DFT results

wurtzite BeO, face: (1 0 0), atoms: as cut by a search for surface states (r²SCAN) → calculated energy range of the band gap covered by surface states 4.22 eV, calculated extent of occupied surface states into the band gap 0.61 eV, calculated extent of unoccupied surface states into the band gap 3.61 eV
RuPS [P2_1/c], face: (0 1 0) by a search for surface states (r²SCAN) → calculated energy range of the band gap covered by surface states 0.39 eV, calculated extent of occupied surface states into the band gap 0.39 eV, calculated extent of unoccupied surface states into the band gap 0.00 eV
ScGa3N4 [Cm], face: (0 1 0) by a search for surface states (r²SCAN) → calculated energy range of the band gap covered by surface states 0.29 eV, calculated extent of occupied surface states into the band gap 0.20 eV, calculated extent of unoccupied surface states into the band gap 0.09 eV
chalcopyrite ZnSiAs2 [I-42d], face: (1 0 2) by a search for surface states (r²SCAN) → calculated energy range of the band gap covered by surface states 0.81 eV, calculated extent of occupied surface states into the band gap 0.00 eV, calculated extent of unoccupied surface states into the band gap 0.81 eV
MgZn2S3 [Cmc2_1], face: (1 0 0), atoms: as cut by a search for surface states (r²SCAN) → calculated energy range of the band gap covered by surface states 0.64 eV, calculated extent of occupied surface states into the band gap 0.02 eV, calculated extent of unoccupied surface states into the band gap 0.62 eV
Ga5P3Te3 [Cc] by a search for surface states (r²SCAN) (remark: a narrow gap among heavy atoms, without spin-orbit coupling) → calculated energy range of the band gap covered by surface states 0.03 eV, calculated extent of occupied surface states into the band gap 0.00 eV, calculated extent of unoccupied surface states into the band gap 0.03 eV
Y2Se3 [Ia-3] by a search for surface states (r²SCAN) → calculated energy range of the band gap covered by surface states 0.12 eV, calculated extent of occupied surface states into the band gap 0.12 eV, calculated extent of unoccupied surface states into the band gap 0.00 eV
pyrochlore Dy2Sn2O7, face: (1 0 0) by a search for surface states (r²SCAN) (remark: 4f levels left out) → calculated energy range of the band gap covered by surface states 2.34 eV, calculated extent of occupied surface states into the band gap 0.25 eV, calculated extent of unoccupied surface states into the band gap 2.09 eV